| crystal | functional | log10 of the rate constant of the forward reaction in s⁻¹ at 200 °C | log10 of the rate constant of the forward reaction in s⁻¹ at 300 °C | log10 of the rate constant of the forward reaction in s⁻¹ at 400 °C | log₁₀(k_−1/s⁻¹), reverse step, per site with θ = 1 for each reacting adsorbate, T = 300 °C |
|---|---|---|---|---|---|
| the reaction SiCHCH2* → CH2CH* + Si* on Al/Cu-terminated θ-CuAl2(101) | harmonic transition-state theory on RPBE//rev-vdW-DF2 | 5.1 | 6.5 | 7.5 | 3.5 |